Q: What does r²SCAN+rVV10 give for the band of the bend of CH bonded to two C and Ru (mixed with the skeletal bend at CH bonded to two C and Ru; the 6th highest in wavenumber of 6 such; 5 modes per cell) at the reacting site after the step Si-H* + RuCp2 → Si-Ru(C5H5)* + CpH on H-saturated Si(100)-2×1 (two H per dimer, one on each Si) (simulation cell of 1.2 nm²) (remark: the product may have lower forms)?
A: The lowest harmonic frequency in the band is 820 cm^-1 and the harmonic wavenumber of the highest mode in the band is 863 cm^-1.

Q: What does r²SCAN+rVV10 give for the band of the symmetric C-H stretch of CH3 bonded to C (3 modes per cell) at the reacting site after the step O-H* + Hf(NEtMe)4 → O-Hf(NEtMe)3* + HNEtMe on α-cristobalite SiO2(101) with 4.9 single silanols per nm² (1.6 nm² cell) (remark: such values missed their lab check in r2SCAN+rVV10; the product may have lower forms)?
A: The lowest harmonic frequency in the band is 3009 cm^-1 and the harmonic wavenumber of the highest mode in the band is 3015 cm^-1.

Task: estimate the r²SCAN+rVV10 result for the band of the symmetric C-H stretch of CH3 bonded to Si (3 modes per cell) at the reacting site after the step N-H* + SiMe3Cl → N-SiMe3* + HCl on β-Si3N4(0001) with 6.0 NH2 and 6.0 NH per nm² (1.5 nm² cell) (remark: such values missed their lab check in r2SCAN+rVV10; the product may have lower forms).
Answer: lowest harmonic frequency in the band 3001 cm^-1 and harmonic wavenumber of the highest mode in the band 3006 cm^-1